Simulation summary

[DFT-r2SCAN] Ni3Sr2Si2 (Pmma): ρλ figure of merit along the worst transport axis = 90.2 ×10⁻¹⁶ Ω m²
[DFT-r2SCAN] WZr2Si2 (P4/mbm): ρλ figure of merit along the worst transport axis = 33.5 ×10⁻¹⁶ Ω m²